We ran DFT-r2SCAN on cubic spinel Ge₂SiN₄ and found that its calculated lowest direct band-gap energy E_dir is 2.264 eV.

When silver nitrate (AgNO₃) (P2₁2₁2, #18) is calculated with RS-DDH, the calculated lowest direct band-gap energy E_dir is 4.242 eV.